Computed values

Crystal & Symmetry & Case & Functional & Remark & Result \\
\hline
MoO3 & P1 & neutral missing O atom (VO) (site 9 of 12), 32-atom cell, Mo-rich & PET-OMAD-S (machine-learned potential) & - & ΔE_f 0.48 eV \\
LiIrF6 & R-3 & - & rVV10+SOC & - & electronic DOS in a window of about ±0.4 eV centered on the Fermi energy 0.390 states/eV per atom; maximum local spin moment 0.855 μ_B; maximum absolute local orbital moment 0.346 μ_B \\
Sc2Ti2Sn2O & I4/mmm & neutral missing O atom (VO), 35-atom cell & r²SCAN & - & average outward displacement of the defect's nearest neighbors -0.053 Å; maximum host-atom displacement 0.070 Å \\
HfTi3C2Si2 & Pm & neutral missing Si atom (VSi) (10-fold site), 32-atom cell, from the pure elements & HSE & doubtful: it includes the strain energy of another functional's geometry & ΔE_f 1.02 eV \\